DFT results

r2SCAN+rVV10 gives a loss peak (mostly the bend of OH bonded to Hf and Si) in the infrared difference spectrum (after less before, reacting groups only, field normal to the surface, 20 cm-1 line width) of the step O-HfBr3* + H → O-HfBr2* + HBr (earlier: HfBr4 binds at O-H and loses Br as HBr) on hydroxylated (101) face of α-cristobalite SiO₂ with 4.9 OH nm⁻² present as single silanols (1.6 nm² cell) (remark: not checked against measurements; the product may have lower forms) an IR intensity loss per cell (equivalent single line of the same peak height) of 120 km/mol.
r2SCAN+rVV10 predicts that a loss peak (mostly the umbrella of CH3 bonded to Ru and Si) in the infrared difference spectrum (after less before, reacting groups only, field normal to the surface, 20 cm-1 line width) of the step SiMe3* → SiMe2* + Me* (earlier: SiMe3(NMe2) dissociates at its bond to NMe2) on bare ruthenium (0001) substrate (1.0 nm² cell) (remark: not checked against measurements; the product may have lower forms) has an IR intensity loss per cell (equivalent single line of the same peak height) of 1.8 km/mol.
r2SCAN+rVV10 predicts that a loss peak (mostly the symmetric N-H stretch of NH2 bonded to Si) in the infrared difference spectrum (after less before, reacting groups only, field normal to the surface, 20 cm-1 line width) of the step N-H* + SiMe3(NMe2) → N-SiMe3* + HNMe2 on amorphous Si₃N₄ with 4.3 NH₂/nm² and 4.3 NH/nm² (1.2 nm² cell) (remark: not checked against measurements; one small patch, and a learned potential made the glass; the product may have lower forms) has an IR intensity loss per cell (equivalent single line of the same peak height) of 3.5 km/mol.
r2SCAN+rVV10 gives a loss peak (mostly the O-H stretch of OH bonded to Al; the higher in wavenumber of 2 such) in the infrared difference spectrum (after less before, reacting groups only, field normal to the surface, 20 cm-1 line width) of the step O-H* + HfCl4 → O-HfCl3* + HCl on a-Al₂O₃ surface at a coverage of 7.2 OH/nm² (1.1 nm² cell) (remark: not checked against measurements; one small patch, and a learned potential made the glass; other bonds also changed, which the equation doesn't show; the product may have lower forms) an IR intensity loss per cell (equivalent single line of the same peak height) of 6.1 km/mol.